Computed values

Crystal, Symmetry, Method, Remark, Formation energy referenced to the Pm phases of In3Ga5C6 and Tl5In3C6 [meV atom⁻¹]
Tl3In3Ga2C6, Pm, r2SCAN meta-GGA, doubtful: the cell and its end members may not have kept one structure, 42.89
TlIn3Ga4C6, Pm, PET-MAD-S 1.6 (machine-learned potential), doubtful: the cell and its end members may not have kept one structure, 29.42